## Ge2 Ni1 Si2 Ti1 (space group C2, #5)
DFT (r2SCAN) results
electronic density of states near the Fermi level (within about 0.2 eV): 0.527 states/eV per atom

## Co3 Ge1 Pd1 Si3 (space group R3, #146), -3.6% uniaxial strain along [0001], other dimensions held
DFT (PBE) results
electronic density of states near the Fermi level (within about 0.2 eV): 0.419 states/eV per atom
E(ε) − E(0): 15.87 meV atom⁻¹
uniaxial stress σ (positive in tension): -12.24 GPa

## Ge2 Ta1 Zr1 (space group Pmmm, #47), on the lattice of ZrTaSi2
PBEsol+SOC results
electronic density of states near the Fermi level (within about 0.2 eV): 0.504 states/eV per atom

## Au1 Hf1 (space group Pm3̄m, #221)
AM05 results
electronic density of states near the Fermi level (within about 0.2 eV): 1.190 states/eV per atom
average band velocity magnitude at EF: 4.039 10⁵ m/s
polycrystalline shear modulus in the Voigt-Reuss-Hill approximation: 15.36 GPa
C11: 167.8 GPa
C12: 165.6 GPa
Poisson's ratio (Hill): 0.455

## Br1 Nb1 Sb1 (space group P3m1, #156), +1% biaxial strain in the (0001) plane
vdW-DF-cx results
electronic density of states near the Fermi level (within about 0.2 eV): 0.809 states/eV per atom
average band velocity magnitude at EF: 3.172 10⁵ m/s
E(ε) − E(0): 2.454 meV atom⁻¹
mean in-plane stress (negative in compression): 1.382 GPa

## TaP (space group P-62m)
DFT-LDA results
electronic density of states near the Fermi level (within about 0.2 eV): 0.353 states/eV per atom
polycrystalline shear modulus in the Voigt-Reuss-Hill approximation: 57.75 GPa
Hill Young's modulus EH: 156.3 GPa
C11: 220.8 GPa
C12: 155.0 GPa
C13: 137.4 GPa

## Bi4 Se1 Te5 (space group Cm, #8), at 4 GPa
r²SCAN+D3(BJ) results
electronic density of states near the Fermi level (within about 0.2 eV): 0.035 states/eV per atom

## TiPS3 (space group R-3), +1% biaxial strain in the (0001) plane
DFT-LDA results
electronic density of states near the Fermi level (within about 0.2 eV): 0.542 states/eV per atom
DOS spin polarization near EF: 9.91 %
maximum site-projected spin moment: 0.359 μ_B

## Bi1 Cu1 In1 Sn1 (space group P3m1, #156)
DFT (PBEsol) results
electronic density of states near the Fermi level (within about 0.2 eV): 0.502 states/eV per atom

## Ga2 Na1 (space group I4/mmm, #139)
DFT (PBEsol) results
electronic density of states near the Fermi level (within about 0.2 eV): 0.280 states/eV per atom
average band velocity magnitude at EF: 9.675 10⁵ m/s

## Ge2 Mo1 Si4 W2 (space group Cm, #8)
LDA (VWN) results
electronic density of states near the Fermi level (within about 0.2 eV): 0.141 states/eV per atom

## Au1 Br6 Cs2 P1 (space group P4/mmm, #123), on the lattice of Cs2AuPI6
r²SCAN+D3(BJ) results
remark: doubtful: the k-mesh, or the interpolation on it, may be too coarse
electronic density of states near the Fermi level (within about 0.2 eV): 0.169 states/eV per atom

## Ge1 Ir1 Pd3 Si3 (space group Pm, #6)
optB88-vdW results
electronic density of states near the Fermi level (within about 0.2 eV): 0.246 states/eV per atom

## Nb1 Si4 Ti3 (space group Pmmm, #47)
DFT-LDA results
electronic density of states near the Fermi level (within about 0.2 eV): 0.560 states/eV per atom

## Mo2 Rh3 (space group P3̄m1, #164)
DFT (PBE) results
electronic density of states near the Fermi level (within about 0.2 eV): 1.352 states/eV per atom

## C4 Cr4 Hf1 V1 (space group C2/m, #12)
DFT-LDA results
electronic density of states near the Fermi level (within about 0.2 eV): 0.973 states/eV per atom
maximum site-projected spin moment: 0.002 μ_B